Calculated properties

PBEsol ΔSCF on r²SCAN+rVV10 geometries gives a surface Co atom (bonded to 9 Co, and to Si of the adsorbate; 0.1 Å above the adsorbate-free surface's top heavy atom; one of 2 alike) beside reacted SiHMe3 (split into C3H9Si (on Co) and H (on Co)) on bare (0001)-oriented cobalt surface (adsorbed at an areal density of 1.19/nm²) (remark: its lab check passed, but had no case like this; other products may be lower; about the mean of a spin-split line) a ΔBE(Co 2p3/2) vs. the substrate peak of -0.19 eV.